Computed values

Tl3PaSe4 [I-43m] | r2SCAN+rVV10 | calculated density 7.86 g/cc | E_hull (compound itself excluded from the hull) 201 meV per atom | energy of cohesion 3.83 eV/atom